Computed values

Ir2NiCuAl4 (Cmmm); DFT-r2SCAN; density of electronic states g(E) within roughly 0.2 eV on either side of the Fermi level 0.277 states/eV per atom
Mn5Pt2Pd3 (P2/m), +2.4% biaxial strain in the (010) plane; SevenNet-0 (machine-learned potential); volume per atom 15.5 Å³/atom
NbTaTi6Si8 (Pmm2, no. 25); TPSS (remark: doubtful: it includes the strain energy of another functional's geometry); formation enthalpy -0.53 eV/atom
α-MoSi2 (I4/mmm), +0.8% uniaxial strain along [110]; rSCAN; density of electronic states g(E) within roughly 0.2 eV on either side of the Fermi level 0.071 states/eV per atom
spinel CdAl2O4 (Fd-3m); SevenNet-0+D3(BJ) (machine-learned potential); volume per atom 10.6 Å³/atom
Sc2InAl2N5 (R-3m, no. 166), +1% uniaxial strain parallel to [0001]; MACE-MPA-0 (machine-learned potential) (remark: without LO-TO splitting); highest Γ-point phonon frequency 655 1/cm
CeHfN2 (P4/mmm, no. 123); PET-OMat-S (machine-learned potential); volume per atom 13.8 Å³/atom
L12 TaCo3, (111) in-plane biaxial strain of +1.5%; DFT-PBE; density of electronic states g(E) within roughly 0.2 eV on either side of the Fermi level 0.937 states/eV per atom; Fermi-surface average of v_F 2.563 10⁵ m/s
Sb2SeTe2, 2D form; PET-MAD-S 1.6+D3(BJ) (machine-learned potential) (remark: without LO-TO splitting); highest Γ-point phonon frequency 193 1/cm
GaAl2As3 (Imm2), -3.6% uniaxial strain along [100]; optB88-vdW; hole effective mass (harmonic mean over directions) 0.189 mₑ
NiCu2Al5 (Pmm2, no. 25); EAM (force field) (remark: doubtful: it relaxed to a cell whose proportions differ from the given one's by over 8%); Hill-averaged shear modulus G_H 32.14 GPa; E_Hill 86.63 GPa
Sr2Br3I (P-6m2, no. 187), under biaxial strain of +2.25% in the (10-10) plane, other dimensions fixed; DFT (LDA); lowest zone-center optical phonon frequency (negative if imaginary) 16.96 1/cm; average high-frequency dielectric constant 2.796; orientationally averaged refractive index in the long-wavelength limit 1.672